First-principles data

Ru(0001), with a quarter layer of O in hcp hollows (2×2), surface Ru atom (bonded to O and 9 Ru, and to N of the adsorbate; 1.1 Å below the adsorbate-free surface's top heavy atom; one of 2 alike) beside reacted NF3 (split into FN (on Ru) and 2 × F (on Ru)), coverage 0.99 per nm²
functional: r2SCAN on r2SCAN+rVV10 geometries
remark: other products may be lower
Bader atomic charge q(Ru) in the electronic ground state: 0.41 e
Bader atomic charge q(Ru) in the core-hole final state, hole charge counted: 0.08 e